Within r²SCAN+rVV10, CuY₄Te₃ [Cmmm] is found to have an unscreened Drude plasma energy of 2.67 eV, a minimum principal-axis bare plasma energy ħω_p,min of 2.32 eV, a lowest-energy plasmon of 15.36 eV, a solar absorptance of an opaque sample of 58 %, a visible light transmittance of a 10 nm film of 59 % and a hyperbolic spectral bandwidth Δ(ħω) of 0.00 eV.
Sn₂Pt₃Ge₂ [C2/m] was studied in r2SCAN, where its unscreened Drude plasma energy equals 5.52 eV, its minimum principal-axis bare plasma energy ħω_p,min equals 4.09 eV, its lowest-energy plasmon equals 16.87 eV, its localised surface plasmon Q factor (−ε_1/ε_2) for 633 nm light equals 0.19, its solar absorptance of an opaque sample equals 38 % and its visible light transmittance of a 10 nm film equals 26 %.
BiGa₃Pt₄Sr₂ [P4̄m2] was studied in r2SCAN, where its unscreened Drude plasma energy equals 4.23 eV, its minimum principal-axis bare plasma energy ħω_p,min equals 2.31 eV, its lowest-energy plasmon equals 12.42 eV, its localised surface plasmon Q factor (−ε_1/ε_2) for 633 nm light equals 0.67, its solar absorptance of an opaque sample equals 35 % and its visible light transmittance of a 10 nm film equals 33 %.
CrMnSr₂O₆ [Fm3̄m] was studied in r²SCAN+U, where its unscreened Drude plasma energy equals 1.64 eV, its lowest-energy plasmon equals 0.79 eV, its above-plasmon transparency window width equals 0.41 eV, its solar absorptance of an opaque sample equals 77 %, its visible light transmittance of a 10 nm film equals 64 % and its mean interband ε″ (800–2500 nm) equals 1.7.
ScMgIr4Ga2 [P4/mmm] was studied in r2SCAN, where its unscreened Drude plasma energy equals 5.05 eV, its lowest-energy plasmon equals 19.44 eV, its solar absorptance of an opaque sample equals 48 %, its visible light transmittance of a 10 nm film equals 22 %, its hyperbolic spectral bandwidth Δ(ħω) equals 0.00 eV and its mean interband ε″ (800–2500 nm) equals 16.
Ni₄La₅ [C2/m] was studied in r2SCAN, where its unscreened Drude plasma energy equals 2.74 eV, its minimum principal-axis bare plasma energy ħω_p,min equals 2.38 eV, its lowest-energy plasmon equals 11.08 eV, its localised surface plasmon Q factor (−ε_1/ε_2) for 633 nm light equals 0.32, its solar absorptance of an opaque sample equals 37 % and its visible light transmittance of a 10 nm film equals 24 %.
TiAgS₂ [P6₃/mmc] was studied in r2SCAN, where its unscreened Drude plasma energy equals 3.41 eV, its minimum principal-axis bare plasma energy ħω_p,min equals 3.22 eV, its lowest-energy plasmon equals 10.86 eV, its interband absorption edge equals 0.33 eV, its solar absorptance of an opaque sample equals 63 % and its visible light transmittance of a 10 nm film equals 55 %.
Y4CNS2 [P-3m1] was studied in r2SCAN, where its unscreened Drude plasma energy equals 3.10 eV, its minimum principal-axis bare plasma energy ħω_p,min equals 1.09 eV, its lowest-energy plasmon equals 1.19 eV, its interband absorption edge equals 0.54 eV, its above-plasmon transparency window width equals 0.10 eV and its solar absorptance of an opaque sample equals 67 %.
Al₃Cu₂Ca₂ [C2/m] was studied in r2SCAN, where its unscreened Drude plasma energy equals 4.70 eV, its minimum principal-axis bare plasma energy ħω_p,min equals 4.05 eV, its lowest-energy plasmon equals 12.99 eV, its localised surface plasmon Q factor (−ε_1/ε_2) for 633 nm light equals 0.33, its solar absorptance of an opaque sample equals 39 % and its visible light transmittance of a 10 nm film equals 27 %.
Ga₃IrZr₃ [Cmcm] was studied in r2SCAN, where its unscreened Drude plasma energy equals 3.45 eV, its minimum principal-axis bare plasma energy ħω_p,min equals 2.87 eV, its lowest-energy plasmon equals 16.80 eV, its localised surface plasmon Q factor (−ε_1/ε_2) for 633 nm light equals 0.12, its solar absorptance of an opaque sample equals 44 % and its visible light transmittance of a 10 nm film equals 29 %.
Within r²SCAN+rVV10, YLa₅Se₆ [C2/m] is found to have an unscreened Drude plasma energy of 5.01 eV, a lowest-energy plasmon of 11.52 eV, a localised surface plasmon Q factor (−ε_1/ε_2) for 633 nm light of 0.67, a solar absorptance of an opaque sample of 41 %, a visible light transmittance of a 10 nm film of 70 % and a hyperbolic spectral bandwidth Δ(ħω) of 0.00 eV.
Sn₂Ir₂Sr [I4/mmm] was studied in r2SCAN, where its unscreened Drude plasma energy equals 3.84 eV, its minimum principal-axis bare plasma energy ħω_p,min equals 3.29 eV, its lowest-energy plasmon equals 12.48 eV, its solar absorptance of an opaque sample equals 50 %, its visible light transmittance of a 10 nm film equals 34 % and its hyperbolic spectral bandwidth Δ(ħω) equals 0.00 eV.